Simulation summary

LDA predicts that Al4Se3Te3 [P2/m] has a cell volume per atom of 24.0 Å³ per atom.

PET-OMat-S (machine-learned potential) predicts that Fe2CoPt2Ni3 [Pmm2] has a cell volume per atom of 12.4 Å³ per atom.